First-principles data

[HSE] Si vacancy near the 4H-SiC/nitrided SiO₂ interface, polar faces, 3.8 Å into the 4H-SiC from interface 2, the C face, (000-1), of 4H-SiC against nitrided SiO2, at a site bonded to 4 C (remark: one site in one model; the defect moves or rebonds away from this site; this method missed its lab check): C-13 Fermi contact hyperfine constant A_iso of the most spin-polarized atom, charge state 0 = 63.4 MHz